Simulation summary

r2SCAN run on TaNi2Ru(140) slab in Ama2, non-spin-polarized finished: work function = 4.64 eV
r2SCAN+rVV10 run on CaHf3N4(01-18) slab in R-3m finished: work function = 1.89 eV